Simulation summary

According to RPBE at r2SCAN's lattice, B on the C site (B_{C}) in 4H-carborundum (4H polytype, charge 0, nearly C3v symmetry) has a mean bond length d_B–Si from the defect B to its 4 nearest Si atoms (96-atom host supercell, 1×1×1 k-mesh) of 1.934 angstrom.